r²SCAN+rVV10 gives monoclinic ordered Zr₀.₅Ti₀.₅Te₂ (P2/m) a net magnetization of 0.0 Bohr magnetons per atom.
r2SCAN gives hexagonal TbSc₄S₅ (P6₃/mmc) (remark: 4f moments left out) a net magnetization of 0.0 Bohr magnetons per atom.